compound & method & remark & adsorption energy relative to the free atom (negative = bound) [eV] \\
\hline
isolated Si adatom on W(110) & r2SCAN+rVV10 & not checked against measurements & -6.042 \\
single Co atom adsorbed on Si(111) with a monolayer of Cl (one atop each top-layer Si atom) & rev-vdW-DF2 & the same calculation in r2SCAN+rVV10 missed its lab check on metal adatoms; the adatom is metastable, as it's lower once it enters or rearranges the surface; it lies within the top layers, so is no ordinary adatom & -3.686 \\
isolated Mo adatom on Rh(110) & PBEsol & the same calculation in r2SCAN+rVV10 missed its lab check on metal adatoms; the adatom is metastable, as it's lower once it enters or rearranges the surface & -6.495 \\
isolated Cl adatom on Mo(110) & PBEsol & not checked against measurements & -4.629 \\
lone Ir adatom on an Ge-doped Ir(111) surface (1/4 of top-layer sites substituted) & r2SCAN+rVV10 & this method missed its lab check on metal adatoms; the adatom is metastable, as it's lower once it enters or rearranges the surface; the adatom is partly embedded, or the surface buckles under it; the added element's arrangement is assumed & -5.596 \\
isolated Ru adatom on Co(0001) whose top layer contains Pb at a fraction of 1/4 & r2SCAN+rVV10 & this method missed its lab check on metal adatoms; the adatom is metastable, as it's lower once it enters or rearranges the surface; the added element's arrangement is assumed & -5.012 \\
a single Cu adatom on Ta(110) with Al in a quarter of its top layer & r2SCAN+rVV10 & this method missed its lab check on metal adatoms; the added element's arrangement is assumed & -3.951 \\
Mo adatom on pseudomorphic 2 ML Pt/Ru(0001) & RPBE & the same calculation in r2SCAN+rVV10 missed its lab check on metal adatoms; the adatom is metastable, as it's lower once it enters or rearranges the surface; functionals disagree on its spin; the added element's arrangement is assumed & -3.742 \\
one Pt adatom on pristine θ-TaN(0001) with Ta termination & r2SCAN+rVV10 & this method missed its lab check on metal adatoms; the program warned about an electronic state; the slab's magnetism may be an artefact & -7.507 \\
single Cu adatom on diamond(111), with one H on each top C atom & HSE06+D3(BJ)//r2SCAN+rVV10 & the same calculation in r2SCAN+rVV10 missed its lab check on metal adatoms; a lower site between the capping atoms may have been missed & -0.345 \\
isolated Pt adatom on Ni(111) & r2SCAN+rVV10 & this method missed its lab check on metal adatoms & -5.090 \\
single H adatom on bare rutile TiO2(110) & PBEsol & not checked against measurements; depends on the slab's thickness & -2.796 \\
lone Cu adatom on an In-doped Cu(100) surface (1/4 of top-layer sites substituted) & r2SCAN+rVV10 & this method missed its lab check on metal adatoms; the adatom is metastable, as it's lower once it enters or rearranges the surface; the added element's arrangement is assumed & -3.220 \\
isolated Pd adatom on Pt(110) & PBEsol & the same calculation in r2SCAN+rVV10 missed its lab check on metal adatoms & -4.523 \\
a single In adatom on bare TiN(100) & RPBE & the same calculation in r2SCAN+rVV10 missed its lab check on metal adatoms; the program warned about an electronic state & -1.141 \\
a single Cu adatom on monolayer 1T-HfS2 & rev-vdW-DF2 & the same calculation in r2SCAN+rVV10 missed its lab check on metal adatoms & -2.585 \\